monoclinic hafnium dioxide (space group P2<sub>1</sub>/c), pair made of the H interstitial and the N interstitial, overall spin moment 1 μB when the defect charge is +1, 0 μB when it is 0, metastable arrangement when it is +1 by r2SCAN (remark: one charge is never the lowest (negative U)) -> mass-weighted atomic displacement between the relaxed +1 and 0 charge states 3.72 amu^½ Å, largest shift in atomic position between the relaxed +1 and 0 charge states 0.38 angstrom